First-principles data

r2SCAN meta-GGA gives ordered Na₀.₅Li₀.₅BaF₃ (Fm-3m) a ρ of 5.12 g/cm3, a formation energy ΔE_cp relative to the most competing phases of 44 meV atom⁻¹ and a cohesive energy per atom of 4.90 eV per atom.